Computed values

Within r²SCAN, Ni$_2$BaP$_4$ in #71 is found to have a transition temperature T$_c$ calculated with μ* set to 0.10 of 0.00 K and a transition temperature T$_c$ calculated with μ* set to 0.16 of 0.00 K. Within PBEsol with spin–orbit coupling, Sn$_3$Zr$_5$B in #193 is found to have a transition temperature T$_c$ calculated with μ* set to 0.10 of 0.41 K and a transition temperature T$_c$ calculated with μ* set to 0.16 of 0.00 K. BaPt2Al5 in Immm was studied in PBEsol with spin–orbit coupling, where its transition temperature T$_c$ calculated with μ* set to 0.10 equals 0.70 K and its transition temperature T$_c$ calculated with μ* set to 0.16 equals 0.10 K. Within r²SCAN, VWMo6 in P4/mmm is found to have a transition temperature T$_c$ calculated with μ* set to 0.10 of 0.16 K and a transition temperature T$_c$ calculated with μ* set to 0.16 of 0.00 K. Within r²SCAN, L12 Ag$_3$Mg is found to have a transition temperature T$_c$ calculated with μ* set to 0.10 of 0.00 K and a transition temperature T$_c$ calculated with μ* set to 0.16 of 0.00 K. Within PBEsol with spin–orbit coupling, Pd$_3$Te$_2$ in #155 is found to have a transition temperature T$_c$ calculated with μ* set to 0.10 of 0.00 K and a transition temperature T$_c$ calculated with μ* set to 0.16 of 0.00 K. ZnNb$_2$Hf$_2$ in #139 was studied in r²SCAN, where its transition temperature T$_c$ calculated with μ* set to 0.10 equals 8.7 K and its transition temperature T$_c$ calculated with μ* set to 0.16 equals 5.4 K. Ru$_2$YP$_2$ in #139 was studied in r²SCAN, where its transition temperature T$_c$ calculated with μ* set to 0.10 equals 0.93 K and its transition temperature T$_c$ calculated with μ* set to 0.16 equals 0.12 K. Within r²SCAN, InPd$_2$Y$_2$ in #127 is found to have a transition temperature T$_c$ calculated with μ* set to 0.10 of 0.40 K and a transition temperature T$_c$ calculated with μ* set to 0.16 of 0.00 K. Zr5Ir3 in P63/mcm was studied in r²SCAN, where its transition temperature T$_c$ calculated with μ* set to 0.10 equals 5.0 K and its transition temperature T$_c$ calculated with μ* set to 0.16 equals 2.7 K. SnNi$_2$Sc$_2$ in #127 was studied in PBEsol with spin–orbit coupling, where its transition temperature T$_c$ calculated with μ* set to 0.10 equals 0.70 K and its transition temperature T$_c$ calculated with μ* set to 0.16 equals 0.00 K. NiZr$_3$O in #63 was studied in r²SCAN, where its transition temperature T$_c$ calculated with μ* set to 0.10 equals 4.1 K and its transition temperature T$_c$ calculated with μ* set to 0.16 equals 1.9 K. Within r²SCAN, In$_5$IrLa in #123 is found to have a transition temperature T$_c$ calculated with μ* set to 0.10 of 0.00 K and a transition temperature T$_c$ calculated with μ* set to 0.16 of 0.00 K. platinum monoboride in #164 was studied in r²SCAN, where its transition temperature T$_c$ calculated with μ* set to 0.10 equals 0.00 K and its transition temperature T$_c$ calculated with μ* set to 0.16 equals 0.00 K. Mo3P in I-42m was studied in r²SCAN, where its transition temperature T$_c$ calculated with μ* set to 0.10 equals 14 K and its transition temperature T$_c$ calculated with μ* set to 0.16 equals 9.0 K. Sc5As4Se in Immm was studied in r²SCAN, where its transition temperature T$_c$ calculated with μ* set to 0.10 equals 0.00 K and its transition temperature T$_c$ calculated with μ* set to 0.16 equals 0.00 K. Within r²SCAN, GaMg$_2$BaSi in #107 is found to have a transition temperature T$_c$ calculated with μ* set to 0.10 of 0.00 K and a transition temperature T$_c$ calculated with μ* set to 0.16 of 0.00 K. Within PBEsol with spin–orbit coupling, rock-salt scandium bismuthide is found to have a transition temperature T$_c$ calculated with μ* set to 0.10 of 0.00 K and a transition temperature T$_c$ calculated with μ* set to 0.16 of 0.00 K. Within r²SCAN, NiAs-type rhodium monotelluride is found to have a transition temperature T$_c$ calculated with μ* set to 0.10 of 3.6 K and a transition temperature T$_c$ calculated with μ* set to 0.16 of 1.7 K. InMg in #123 was studied in r²SCAN, where its transition temperature T$_c$ calculated with μ* set to 0.10 equals 1.2 K and its transition temperature T$_c$ calculated with μ* set to 0.16 equals 0.33 K. Within r²SCAN, TiAl3-type Ga$_3$Nb is found to have a transition temperature T$_c$ calculated with μ* set to 0.10 of 0.00 K and a transition temperature T$_c$ calculated with μ* set to 0.16 of 0.00 K. GaV$_3$C in #63 was studied in r²SCAN, where its transition temperature T$_c$ calculated with μ* set to 0.10 equals 3.1 K and its transition temperature T$_c$ calculated with μ* set to 0.16 equals 0.97 K. Within PBEsol with spin–orbit coupling, Al$_4$Pt$_3$PdSr$_2$ in #115 is found to have a transition temperature T$_c$ calculated with μ* set to 0.10 of 0.48 K and a transition temperature T$_c$ calculated with μ* set to 0.16 of 0.00 K. Within PBEsol with spin–orbit coupling, Heusler Cu2HfAl in Fm-3m is found to have a transition temperature T$_c$ calculated with μ* set to 0.10 of 0.14 K and a transition temperature T$_c$ calculated with μ* set to 0.16 of 0.00 K.